{"compound": "the reaction CH2CC* → CHCC* + H* on Al-terminated Al3Ta(110)", "method": "r2SCAN+rVV10//rev-vdW-DF2", "remark": "not checked against measurements", "energy of reaction with all species adsorbed separately [eV]": -0.12}
{"compound": "a-Si2N2O", "system": "reaction Si-N + H2O → Si-OH + H-N of one molecule with one Si-N bond, lowest found in a search over such bonds", "method": "r2SCAN on r2SCAN+rVV10 geometries", "remark": "the same calculation in r2SCAN+rVV10 missed its lab check on reaction energies; a learned potential made the glass", "reaction energy relative to the gas-phase molecule and the pristine glass (negative = exothermic) [eV]": -1.75}